First-principles data

MoPt2-type VPt2 (space group Immm) by r²SCAN -> largest site-resolved magnetic moment 1.11 μB, J_s 0.00 T, abs((N_↑ − N_↓)/(N_↑ + N_↓)) at E_F 0.00 %, magnetic energy difference ΔE = E_other − E_FM (lowest-energy other order) -53 meV per magnetic atom
Mn3FeCo4 (space group P4/mmm) by r²SCAN -> largest site-resolved magnetic moment 3.13 μB, J_s 2.17 T, abs((N_↑ − N_↓)/(N_↑ + N_↓)) at E_F 79 %, magnetic energy difference ΔE = E_other − E_FM (lowest-energy other order) 86 meV per magnetic atom
CoBe3 (space group I4/mmm) by r2SCAN+rVV10 -> largest site-resolved magnetic moment 1.07 μB, J_s 0.35 T, abs((N_↑ − N_↓)/(N_↑ + N_↓)) at E_F 99 %, magnetic energy difference ΔE = E_other − E_FM (lowest-energy other order) 13 meV per magnetic atom
Y4PuSe5 (space group Immm) by r²SCAN -> largest site-resolved magnetic moment 5.15 μB, J_s 0.00 T, abs((N_↑ − N_↓)/(N_↑ + N_↓)) at E_F 0.00 %, magnetic energy difference ΔE = E_other − E_FM (lowest-energy other order) -35 meV per magnetic atom
YNiOs (space group Imma) by r²SCAN (remark: the magnetic order is undecided) -> largest site-resolved magnetic moment 0.20 μB, J_s 0.05 T, abs((N_↑ − N_↓)/(N_↑ + N_↓)) at E_F 14 %, magnetic energy difference ΔE = E_other − E_FM (lowest-energy other order) 1 meV per magnetic atom
FeCo3Al2 (space group P-3m1) by r²SCAN -> largest site-resolved magnetic moment 2.90 μB, J_s 0.88 T, abs((N_↑ − N_↓)/(N_↑ + N_↓)) at E_F 28 %, magnetic energy difference ΔE = E_other − E_FM (lowest-energy other order) 59 meV per magnetic atom
Sr3MgO (space group Pm-3m) by r²SCAN (remark: the magnetic order is undecided) -> largest site-resolved magnetic moment 0.08 μB, J_s 0.03 T, abs((N_↑ − N_↓)/(N_↑ + N_↓)) at E_F 12 %
MnGe2 (space group I4/mcm) by r²SCAN -> largest site-resolved magnetic moment 2.69 μB, J_s 0.00 T, abs((N_↑ − N_↓)/(N_↑ + N_↓)) at E_F 0.00 %, magnetic energy difference ΔE = E_other − E_FM (lowest-energy other order) -17.7 meV per magnetic atom
Nb6FePt (space group Pm-3) by r2SCAN+rVV10 -> largest site-resolved magnetic moment 2.61 μB, J_s 0.00 T, abs((N_↑ − N_↓)/(N_↑ + N_↓)) at E_F 0.00 %, magnetic energy difference ΔE = E_other − E_FM (lowest-energy other order) -112 meV per magnetic atom
La4CoSn (space group C2/m) by r²SCAN (remark: the magnetic order is undecided) -> largest site-resolved magnetic moment 0.06 μB, J_s 0.02 T, abs((N_↑ − N_↓)/(N_↑ + N_↓)) at E_F 4 %
Dy3FeGe3 (space group C2/m) by r2SCAN+rVV10 (remark: 4f moments left out) -> largest site-resolved magnetic moment 2.55 μB, J_s 0.00 T, abs((N_↑ − N_↓)/(N_↑ + N_↓)) at E_F 0.00 %, magnetic energy difference ΔE = E_other − E_FM (lowest-energy other order) -88 meV per magnetic atom
MoCoP (space group Pnma) by r²SCAN (remark: the magnetic order is undecided) -> largest site-resolved magnetic moment 0.38 μB, J_s 0.04 T, abs((N_↑ − N_↓)/(N_↑ + N_↓)) at E_F 38 %, magnetic energy difference ΔE = E_other − E_FM (lowest-energy other order) 3 meV per magnetic atom